DFT results

crystal  space group  functional  result
CuMg2O3  C2/m  r²SCAN  Cu–O nearest-neighbor distance 1.98 Å; Mg–O nearest-neighbor distance 2.03 Å
Cs₂Pt₃Se₄  #69  r2SCAN+rVV10  Pt–Se nearest-neighbor distance 2.47 Å; Cs–Se nearest-neighbor distance 3.75 Å
AgScTe₂  #164  r2SCAN+rVV10  Sc–Te nearest-neighbor distance 2.94 Å; Ag–Te nearest-neighbor distance 2.99 Å
NaCN2H  Pbcm  r²SCAN  N–H nearest-neighbor distance 1.02 Å; C–N nearest-neighbor distance 1.19 Å; Na–N nearest-neighbor distance 2.48 Å
V₄O₇F₅  #1  r2SCAN+U  V–O nearest-neighbor distance 1.60 Å; V–F nearest-neighbor distance 1.86 Å
MgMnN2  R-3m  r²SCAN  Mn–N nearest-neighbor distance 2.01 Å; Mg–N nearest-neighbor distance 2.16 Å
La₂B₃Br  #187  r²SCAN  closest B–B contact distance 1.66 Å; La–B nearest-neighbor distance 2.71 Å; La–Br nearest-neighbor distance 3.26 Å
Sr₃V₂O₆  #2  r2SCAN+U  V–O nearest-neighbor distance 2.00 Å; Sr–O nearest-neighbor distance 2.45 Å
Hg₃BeS₄  #121  r²SCAN  Be–S nearest-neighbor distance 2.13 Å; Hg–S nearest-neighbor distance 2.56 Å
Ba₂AgScO₄  #123  r²SCAN  Ag–O nearest-neighbor distance 2.01 Å; Sc–O nearest-neighbor distance 2.06 Å; Ba–O nearest-neighbor distance 2.77 Å
RuOF₃  #19  r²SCAN  Ru–O nearest-neighbor distance 1.79 Å; Ru–F nearest-neighbor distance 1.83 Å
LiCaGaN2  P21/c  r²SCAN  Ga–N nearest-neighbor distance 1.97 Å; Li–N nearest-neighbor distance 2.06 Å; Ca–N nearest-neighbor distance 2.43 Å
NiSbSe  #198  r²SCAN  Ni–Se nearest-neighbor distance 2.49 Å; Ni–Sb nearest-neighbor distance 2.57 Å
Sb₄Te₃Se₃  #8  r2SCAN+rVV10  Sb–Se nearest-neighbor distance 2.76 Å; Sb–Te nearest-neighbor distance 2.97 Å
Hg4CdTeSe4  I-4m2  r2SCAN+rVV10  Cd–Se nearest-neighbor distance 2.65 Å; Hg–Se nearest-neighbor distance 2.67 Å; Hg–Te nearest-neighbor distance 2.80 Å
CaZn  Cmcm  r²SCAN  closest Zn–Zn contact distance 2.60 Å; Ca–Zn nearest-neighbor distance 3.13 Å
SI2O6  C2/c  r2SCAN+rVV10  S–O nearest-neighbor distance 1.48 Å; I–O nearest-neighbor distance 1.97 Å
Zn(NO₃)₂·2H₂O  #14  r2SCAN+rVV10  H–O nearest-neighbor distance 0.97 Å; N–O nearest-neighbor distance 1.22 Å; Zn–O nearest-neighbor distance 2.02 Å
delta-MoN  P63mc  r²SCAN  Mo–N nearest-neighbor distance 2.13 Å
MgAlON  Pca21  r²SCAN  Al–O nearest-neighbor distance 1.85 Å; Al–N nearest-neighbor distance 1.87 Å; Mg–O nearest-neighbor distance 1.99 Å
EuYSi₄N₇  #186  r²SCAN  Si–N nearest-neighbor distance 1.70 Å; Y–N nearest-neighbor distance 2.30 Å; Eu–N nearest-neighbor distance 2.90 Å
BaCo₂(PO₄)₂·H₂O  #5  r2SCAN+U  H–O nearest-neighbor distance 0.97 Å; P–O nearest-neighbor distance 1.53 Å; Co–O nearest-neighbor distance 2.03 Å; Ba–O nearest-neighbor distance 2.76 Å
Sr₂Mg₃H₁₀  #12  r²SCAN  Mg–H nearest-neighbor distance 1.88 Å; Sr–H nearest-neighbor distance 2.46 Å
low-temperature monoclinic bismuth(III) phosphate  -  r²SCAN  P–O nearest-neighbor distance 1.53 Å; Bi–O nearest-neighbor distance 2.37 Å
orthorhombic perovskite SrNbO₃  -  r²SCAN  Nb–O nearest-neighbor distance 2.03 Å; Sr–O nearest-neighbor distance 2.65 Å
sodium tetrachlorozincate (Na₂ZnCl₄)  #62  r²SCAN  Zn–Cl nearest-neighbor distance 2.24 Å; Na–Cl nearest-neighbor distance 2.76 Å
Ag₅Co₂F₁₂  #12  r2SCAN+U  Co–F nearest-neighbor distance 1.84 Å; Ag–F nearest-neighbor distance 2.14 Å
Ba₂BiScO₆  #225  r²SCAN  Bi–O nearest-neighbor distance 2.09 Å; Sc–O nearest-neighbor distance 2.10 Å; Ba–O nearest-neighbor distance 2.96 Å
Ba₂GaSbS₅  #62  r2SCAN+rVV10  Ga–S nearest-neighbor distance 2.21 Å; Sb–S nearest-neighbor distance 2.44 Å; Ba–S nearest-neighbor distance 3.24 Å
BaPtV₂O₈  #12  r²SCAN  V–O nearest-neighbor distance 1.66 Å; Pt–O nearest-neighbor distance 1.95 Å; Ba–O nearest-neighbor distance 2.73 Å
PZT 40/60 (Pb₅Zr₂Ti₃O₁₅)  #25  r²SCAN  Ti–O nearest-neighbor distance 1.74 Å; Zr–O nearest-neighbor distance 1.96 Å; Pb–O nearest-neighbor distance 2.46 Å
Ca₅Ge₃O₁₁  #2  r²SCAN  Ge–O nearest-neighbor distance 1.72 Å; Ca–O nearest-neighbor distance 2.24 Å